With transition-state theory on ωB97M-V//r2SCAN+rVV10, we obtain for the reaction O-H* + BuCCH → O-(BuCCH·H)* (BuCCH = 1-hexyne) on a-Al₂O₃ with a surface OH coverage of 7.2 per nm² (at a gas pressure of 10 Pa, in a 1.11 nm² simulation cell) (remark: r2SCAN+rVV10 missed its lab check on sticking probabilities; includes a surface proton's move; one patch of a glass that a learned potential made; other bonds change too; the slab has a lower form) an Arrhenius activation energy Ea with the adsorbed state as initial state, T = 250 °C of 1.63 eV, a log10 of the rate constant from the adsorbed state in s⁻¹ at 250 °C of -4.8, a log10 of the backward rate constant (s⁻¹) at 250 °C of -0.7 and a log10 of the one-way (forward) rate per site in s⁻¹ at 250 °C, with no reverse reaction of -9.7.
With transition-state theory on rev-vdW-DF2//r2SCAN+rVV10, we obtain for the reaction O-H* + HfI4 → O-HfI3* + HI at a full inhibitor layer of bis(dimethylamino)dimethylsilane (bound by SiMe2(NMe2)2 + H* → SiC4H12N* + C2H7N; 2.1 per nm²), less one molecule per cell, on a-SiO₂ with a surface OH coverage of 4.1 per nm² (at a gas pressure of 10 Pa, in a 1.45 nm² simulation cell) (remark: not checked against measurements; an unconfirmed saddle; one patch of a glass that a learned potential made; the reference layer relaxed to a lower form; the slab has a lower form; with estimated vibrations) an Arrhenius activation energy Ea with the adsorbed state as initial state, T = 250 °C of 0.49 eV, a log10 of the rate constant from the adsorbed state in s⁻¹ at 250 °C of 8.4, a log10 of the backward rate constant (s⁻¹) at 250 °C of 10.2 and a decadic logarithm of the reaction probability per incident molecule at 250 °C of -4.6.
Calculations on the reaction [C4H10O3P]* + Ru(tmm)(CO)3 → [C4H10O3P]Ru(tmm)(CO)2* + CO (Ru(tmm)(CO)3 = tricarbonyl(trimethylenemethane)ruthenium) at a full inhibitor layer of butylphosphonic acid (bound by BuPO3H2 + OH* → PC4H10O3* + H2O; 3.4 per nm²), less one molecule per cell, on a-TiO₂ with a surface OH coverage of 4.1 per nm² (at a gas pressure of 10 Pa, in a 1.46 nm² simulation cell) with transition-state theory on HSE06-D3(BJ)//r2SCAN+rVV10 (remark: not checked against measurements; a lower path may exist; a spectator ligand has slipped on or left its metal; from a constrained structure, not a true saddle; one patch of a glass that a learned potential made; the constraint may raise the top; the reference layer relaxed to a lower form; the true top may be higher; with estimated vibrations) yield an Arrhenius activation energy Ea with the adsorbed state as initial state, T = 250 °C of 1.93 eV, a log10 of the rate constant from the adsorbed state in s⁻¹ at 250 °C of -5.8 and a decadic logarithm of the reaction probability per incident molecule at 250 °C of -19.1.
With transition-state theory on optB88-vdW//r2SCAN+rVV10, we obtain for the reaction [CHO2]* + Mo(CO)6 → [CHO2]Mo(CO)5* + CO at a full inhibitor layer of HCOOH (bound by HCOOH + NH2* → CHO2* + NH3; 4.3 per nm²), less one molecule per cell, on amorphous Si3N4 with 4.3 NH2 and 4.3 NH per nm² (1.16 nm² cell, gas at 10 Pa) (remark: not checked against measurements; its edge-sharing tetrahedra may be unusually reactive; one patch of a glass that a learned potential made; the slab has a lower form; with estimated vibrations) an Arrhenius activation energy Ea with the adsorbed state as initial state, T = 250 °C of 1.22 eV, a log10 of the rate constant from the adsorbed state in s⁻¹ at 250 °C of 1.5, a log10 of the backward rate constant (s⁻¹) at 250 °C of 7.1, an Arrhenius activation energy for desorption of the gaseous product at 250 °C of 0.21 eV, a lg(k_des/s⁻¹) for gaseous product desorption, T = 250 °C of 12.4 and a decadic logarithm of the reaction probability per incident molecule at 250 °C of -8.6.
Calculations on the reaction Mo(MeCp)(CO)2(NO) → O* + C8H7MoNO2* (Mo(MeCp)(CO)2(NO) = dicarbonyl(methylcyclopentadienyl)(nitrosyl)molybdenum) at a full inhibitor layer of butanethiol (bound by BuSH → C4H9* + S* + ½ H2; 2.7 per nm²) on bare W(110) (1.48 nm² cell, gas at 10 Pa) with transition-state theory on r2SCAN+rVV10 (remark: not checked against measurements; from a constrained structure, not a true saddle; its electronic state is in doubt; the inhibitors move aside, over an unknown barrier; the top may be a constrained point on the way into the layer; with estimated vibrations) yield an Arrhenius activation energy Ea with the adsorbed state as initial state, T = 250 °C of 1.06 eV, a log10 of the pre-exponential factor for the reaction from the adsorbed state in s⁻¹ at 250 °C of 12.1, a log10 of the rate constant from the adsorbed state in s⁻¹ at 250 °C of 1.8, a log10 of the backward rate constant (s⁻¹) at 250 °C of -33.1 and a decadic logarithm of the reaction probability per incident molecule at 250 °C of -9.5.
With transition-state theory on optB88-vdW//r2SCAN+rVV10, we obtain for the reaction Ta(NtBu)(NMe2)3 → Ta(NtBu)(NMe2)2* + NMe2* (Ta(NtBu)(NMe2)3 = (tert-butylimido)tris(dimethylamido)tantalum) at a full inhibitor layer of aniline (bound by aniline → C6H6N* + ½ H2; 1.9 per nm²), less one molecule per cell, on pristine Ru(0001) (at a gas pressure of 10 Pa, in a 1.57 nm² simulation cell) (remark: not checked against measurements; with estimated vibrations) an Arrhenius activation energy Ea with the adsorbed state as initial state, T = 250 °C of 1.10 eV, a log10 of the rate constant from the adsorbed state in s⁻¹ at 250 °C of 2.5, a log10 of the backward rate constant (s⁻¹) at 250 °C of 8.7 and a log10 of the one-way (forward) rate per site in s⁻¹ at 250 °C, with no reverse reaction of 2.5.
With transition-state theory on rev-vdW-DF2//r2SCAN+rVV10, we obtain for the reaction O-H* + Ru(EtCp)2 → O-Ru(EtCp)* + EtCpH (Ru(EtCp)2 = bis(ethylcyclopentadienyl)ruthenium) at a full inhibitor layer of 3-hexyne (bound by hexyne + H* → C6H11*; 2.5 per nm²) on amorphous HfO2 with 6.7 OH per nm² (1.19 nm² cell, gas at 10 Pa) (remark: not checked against measurements; from a constrained structure, not a true saddle; one patch of a glass that a learned potential made; with estimated vibrations) an Arrhenius activation energy Ea with the adsorbed state as initial state, T = 250 °C of 2.68 eV, a log10 of the rate constant from the adsorbed state in s⁻¹ at 250 °C of -13.4 and a decadic logarithm of the reaction probability per incident molecule at 250 °C of -26.3.
With transition-state theory on optB88-vdW//r2SCAN+rVV10, we obtain for the reaction C4H12NSi* + H2 → C4H13NSi + H* at a full inhibitor layer of bis(dimethylamino)dimethylsilane (bound by SiMe2(NMe2)2 → SiC4H12N* + C2H6N*; 1.1 per nm²) on bare (100) face of TiN (at a gas pressure of 10 Pa, in a 1.78 nm² simulation cell) (remark: r2SCAN+rVV10 missed its lab check on layers' densities and losses; its electronic state is in doubt; other bonds change too) an Arrhenius activation energy Ea with the adsorbed state as initial state, T = 250 °C of 2.27 eV, a log10 of the rate constant from the adsorbed state in s⁻¹ at 250 °C of -8.7, a log10 of the backward rate constant (s⁻¹) at 250 °C of -1.3, an Arrhenius activation energy for desorption of the gaseous product at 250 °C of 1.12 eV, a lg(k_des/s⁻¹) for gaseous product desorption, T = 250 °C of 8.1 and a decadic logarithm of the reaction probability per incident molecule at 250 °C of -24.6.
With transition-state theory on HSE06-D3(BJ)//r2SCAN+rVV10, we obtain for the reaction MoCl5 → MoCl4* + Cl* at a full inhibitor layer of aniline (bound by aniline + OH* → C6H6N* + H2O; 3.6 per nm²) on wurtzite-type CoO(0001) surface with a bridging OH coverage of 5.7 nm⁻² (model of the native oxide of Co) (at a gas pressure of 10 Pa, in a 1.40 nm² simulation cell) (remark: not checked against measurements; from a constrained structure, not a true saddle; its electronic state is in doubt; the adsorbed precursor is ionized, so this holds only at about one per cell; the rate leaves out the wait in a deeper state, so may be far too fast; the top may be a constrained point on the way into the layer; with estimated vibrations) an Arrhenius activation energy Ea with the adsorbed state as initial state, T = 400 °C of 0.79 eV, a log10 of the rate constant from the adsorbed state in s⁻¹ at 400 °C of 6.6 and a log10 of the one-way (forward) rate per site in s⁻¹ at 400 °C, with no reverse reaction of 4.1.
With transition-state theory on optB88-vdW//r2SCAN+rVV10, we obtain for the reaction O-H* + HfI4 → O-HfI3* + HI on a-Ta₂O₅ with a surface OH coverage of 4.7 per nm² (at a gas pressure of 10 Pa, in a 1.27 nm² simulation cell) (remark: r2SCAN+rVV10 missed its lab check on sticking probabilities; includes a surface proton's move; one patch of a glass that a learned potential made; the slab has a lower form) an Arrhenius activation energy Ea with the adsorbed state as initial state, T = 250 °C of 0.78 eV and a log10 of the rate constant from the adsorbed state in s⁻¹ at 250 °C of 4.0.
With transition-state theory on rev-vdW-DF2//r2SCAN+rVV10, we obtain for the reaction C4H9S* + H2 → BuSH + H* at a full inhibitor layer of butanethiol (bound by BuSH + OH* → C4H9S* + H2O; 3.0 per nm²) on hydroxylated m-ZrO₂(1̄11), bridging OH coverage 4.5 nm⁻² (at a gas pressure of 10 Pa, in a 1.33 nm² simulation cell) (remark: r2SCAN+rVV10 missed its lab check on layers' densities and losses; a higher saddle may lie on the way; the reference surface relaxed to a lower form; the surface rearranged as it relaxed) an Arrhenius activation energy Ea with the adsorbed state as initial state, T = 250 °C of 0.81 eV, a log10 of the rate constant from the adsorbed state in s⁻¹ at 250 °C of 4.5, a log10 of the backward rate constant (s⁻¹) at 250 °C of 12.4 and a decadic logarithm of the reaction probability per incident molecule at 250 °C of -14.6.
Calculations on the reaction MoCl5 → MoCl4* + Cl* at a full inhibitor layer of 3-hexyne (bound by hexyne → C6H9* + ½ H2; 2.7 per nm²), less one molecule per cell, on pristine Cu(111) (at a gas pressure of 10 Pa, in a 1.48 nm² simulation cell) with transition-state theory on rev-vdW-DF2//r2SCAN+rVV10 (remark: not checked against measurements; an unconfirmed saddle; the inhibitors move aside, over an unknown barrier; with estimated vibrations) yield an Arrhenius activation energy Ea with the adsorbed state as initial state, T = 400 °C of 0.22 eV, a log10 of the rate constant from the adsorbed state in s⁻¹ at 400 °C of 11.5, a log10 of the backward rate constant (s⁻¹) at 400 °C of 12.2 and a log10 of the one-way (forward) rate per site in s⁻¹ at 400 °C, with no reverse reaction of 4.1.